substitutional zirconium on an palladium site in a-Pd80Si20, site-averaged; PBEsol on r²SCAN geometries (remark: the same calculation in r2SCAN missed its lab check; a learned potential made the glass; some hops end in hardly any well; some hops differ from the host atom's; sites were chosen for an easy hop of the host's atom); ΔE_a vs Pd self-diffusion, vacancy hop (barrier difference − binding) 0.03 eV
zinc-blende GaP (space group F-43m), N on P's site next to a vacancy of Ga, charge -2, spin 1/2, about C1 symmetry, nucleus: P with 4 Ga at 2.36 to 2.38 Å, 3.94 Å from the atom with the most spin; DD-PBE0 on HSE06 geometries (remark: the isotropic part lacks core polarization); A_iso(³¹P) 19.2 MHz; ³¹P anisotropic hyperfine coupling constant b (A∥ = a + 2b) 11.1 MHz
H out-diffusion at the Al/Ru-terminated RuAl(110) surface, initial state: most stable subsurface site down to 2.15 Å, final state: most stable surface site, 1.3 H atoms nm⁻²; RPBE on rescaled rev-vdW-DF2 geometries (remark: not checked against measurements); overall ΔE‡ (no ZPE correction) 0.00 eV
(101)-oriented alpha-cristobalite SiO2 with 4.9 Q3 Si-OH surface sites per nm², band of the scissor of CH2 bonded to C and Mo (one mode per cell) at the reacting site after the step O-MoCl4* + BEt3 → O-MoEtCl3* + BEt2Cl (earlier: MoCl5 binds at O-H and loses Cl as HCl), A_cell = 1.6 nm²; r²SCAN+rVV10 (remark: such values missed their lab check in r2SCAN+rVV10; the product may have lower forms); harmonic wavenumber 1444 cm-1